[SevenNet-0 (machine-learned potential)] CoVSe4 (space group Cmmm) (remark: without LO-TO splitting): highest zone-center phonon = 303 cm⁻¹
[MACE-MPA-0 (machine-learned potential)] Mn₆SiGeC₂ (space group P4/mmm, no. 123) (remark: without LO-TO splitting): highest zone-center phonon = 626 cm⁻¹
[MACE-MPA-0+D3(BJ) (machine-learned potential)] GaIn₃Se₂S₂ (space group P3m1, no. 156) (remark: without LO-TO splitting): highest zone-center phonon = 283 cm⁻¹
[GFN1-xTB (tight binding)] nickel disilicide (NiSi₂) (space group Fm-3m, no. 225), +1.5% biaxial strain in the (001) plane (remark: without LO-TO splitting): highest zone-center phonon = 231 cm⁻¹
[PBEsol] titanium disilicide (TiSi₂) (space group Fm-3m, no. 225) (remark: without LO-TO splitting): highest zone-center phonon = 308 cm⁻¹
[PBE+D3(BJ)] TaSSe (space group P-6m2) (remark: without LO-TO splitting): highest zone-center phonon = 387 cm⁻¹
[PBEsol] InTe, sheet (remark: without LO-TO splitting): highest zone-center phonon = 204 cm⁻¹
[r2SCAN] AlIn₂As₂Sb (space group P3m1, no. 156), -2.4% biaxial strain in the (0001) plane (remark: without LO-TO splitting): highest zone-center phonon = 354 cm⁻¹